DFT results

HISS predicts that a-InGaZnO (In:Ga:Zn = 1:1:2) with one O atom replaced by N (at an O site originally bonded to Zn at 1.98 Å, In at 2.11 Å, Zn at 2.13 Å, In at 2.21 Å) (remark: a learned potential made the glass; not checked against measurements, and a related check on crystals missed; one site in one model) has a reaction energy of filling the O vacancy (negative if favourable) (from ½N2, charge +2 when empty and -1 when filled, Fermi level at the conduction band minimum) of -1.37 eV.
DD-PBE0 gives Cl on O's site in amorphous Ga-Zn oxide (Ga:Zn = 2:1) (at an O site originally bonded to Ga at 1.83 Å, Ga at 1.84 Å, Zn at 2.02 Å) (remark: a learned potential made the glass; not checked against measurements; one site in one model; includes a lasting rearrangement of the glass) a reaction energy of filling the O vacancy (negative if favourable) (from ½Cl2, charge 0 when empty and +1 when filled, Fermi level at the conduction band minimum) of -1.21 eV and a reaction energy of filling the O vacancy (negative if favourable) (from ½Cl2, charge +2 when empty and +1 when filled, Fermi level at the conduction band minimum) of -3.75 eV.